* amorphous-phase InGaZnO₄, O atom (bonded to 1 In and 2 Ga; to 1 In, 1 Ga and 1 Zn without the defect; 2.71 Å from the defect) at interstitial H (charge -1; as H on metal; nearest metals Zn at 1.7 Å, In at 1.9 Å, Zn at 2.6 Å, Zn at 3.4 Å and Ga at 3.4 Å): DFT (r2SCAN) (remark: not checked against measurements; a learned potential made the glass; usually not the lowest form at this charge; without the cell's charged background, about 0.2 eV higher per unit of positive charge; with the core hole its sign may differ) initial-state contribution to the O 1s binding energy shift from the average over O atoms in the defect-free film -0.25 eV, initial-state O 1s core-level binding energy shift relative to the same atom in the defect-free structure 0.11 eV